DFT results

compound & method & remark & work of interfacial separation [J/m^2] \\
\hline
film of zirconium digermanide (001) (Cmcm) on boron carbide (010) (Cm) & r²SCAN+rVV10 & this method failed a lab check: work of separation & 2.85 \\